| compound | symmetry | case | functional | remark | specific surface energy [J/m²] |
|---|---|---|---|---|---|
| Ge2S6Si | Ibam, No. 72 | (103)-oriented surface | r2SCAN meta-GGA | perhaps lowered by a distortion | 0.31 |
| LaO4Y | P21/m, No. 11 | (100)-oriented surface | r2SCAN meta-GGA | - | 0.62 |
| CHf6N2 | P-31m, No. 162 | (2-1-12)-oriented surface | r2SCAN meta-GGA | - | 2.10 |
| MgSn2Bi2 intermetallic | Cmc21, No. 36 | (021)-oriented surface | r2SCAN+rVV10 | - | 0.40 |
| hafnium titanium nitride (HfTi2N2) | R-3m, No. 166 | (01-15)-oriented surface | r2SCAN meta-GGA | - | 1.77 |
| BClF4Pb | Pmn21, No. 31 | (101)-oriented surface | r2SCAN+rVV10 | - | 0.39 |
| technetium cobalt silicide (TcCoSi4) | I4/mcm, No. 140 | (110)-oriented surface, spin polarization neglected | r2SCAN meta-GGA | - | 1.23 |
| FeB-type HfB | Pnma | (210) surface | DFT (PBEsol) | - | 2.76 |
| iron aluminum germanide (Fe4AlGe) | C2/m, No. 12 | (010)-oriented surface | r2SCAN meta-GGA | - | 1.90 |
| TaCoP | Pnma | (112) surface | r2SCAN meta-GGA | - | 2.05 |
| Ga2SiTe | I-42d, No. 122 | (102)-oriented surface | r2SCAN+rVV10 | - | 0.85 |
| uranium zirconium carbide (UZr5C6) | C2/m, No. 12 | (10-1)-oriented surface | r2SCAN meta-GGA | - | 1.65 |